Simulation summary

When ZrMn$_2$ [Fd$\bar{3}$m] (on the lattice of ZrV2) is calculated with PBE, the calculated E$_{gap}$ is 0.00 eV. When W4N3 [I4/mmm] is calculated with WC, the calculated E$_{gap}$ is 0.00 eV. When a sheet of Sb2SeTe2 is calculated with PBE, the calculated E$_{gap}$ is 0.78 eV. When beta-tridymite SiO$_2$ [P6$_3$/mmc] (+1.2% uniaxial strain along [11-20]) is calculated with PBE0@PBE, the calculated E$_{gap}$ is 7.96 eV. Experimentally, unstrained SiO2 (phase not stated) has a band gap of 9.0 eV (indirect).